According to DFT (PBEsol), the (01-11) surface of HfTiN (P3m1) has a surface energy σ of 1.87 J m⁻².
According to r2SCAN meta-GGA, the (011) orthorhombic Rh2ZrSi surface (Pnma) has a surface energy σ of 2.15 J m⁻².
According to r2SCAN meta-GGA, the (10-10) trigonal RbNaCrO4 surface (P31c) (without spin polarization) has a surface energy σ of 0.34 J m⁻².
At the r2SCAN meta-GGA level, the (102) tetragonal Zn3BeS4 surface (I-42m) shows a surface energy σ of 0.57 J m⁻².